Fe5NiC2 [C2] by DFT (PBE) (remark: doubtful: it includes the strain energy of another functional's geometry) => ΔH_mix relative to Ni3C (R-3c) and Fe3C (R-3c) 19.04 meV/atom